First-principles data

Calculations on the C–C complex (C_{N}–C_{Si}) in beta-Si3N4 (charge 0, spin 1/2, on the N site with 3 Si at a mean 1.73 Å, about Cs symmetry, nucleus: N with 3 Si at 1.73 to 1.74 Å, 2.85 Å from the atom with the most spin, mean of 2 alike) with r2SCAN on HSE06 geometries (remark: in a test radical the isotropic part was over 25% off the all-electron value) yield an isotropic ¹⁴N hfcc of 7.25 MHz and a dipolar hyperfine coupling T of ¹⁴N (A∥ = A_iso + 2T) of 3.20 MHz.